Simulation summary

RPBE gives hcp Au (P6₃/mmc, #194) a DOS near EF (about ±0.2 eV) of 0.316 states/eV per atom and an average band velocity magnitude at EF of 12.75 10⁵ m/s.
WC gives Cs₂MnS₂ (Ibam, #72) (+0.75% [001] uniaxial strain) a net spin moment of 1.00 μB/atom.
PBE+U gives Pb₃NiRhO₆ (R-3c, #167) an enthalpy of formation of -1.26 eV per atom.
DFT-r2SCAN gives MgHgS₂ (R3m, #160) ((0001) in-plane biaxial strain of -3%) an average volume per atom of 23.5 Å³/atom.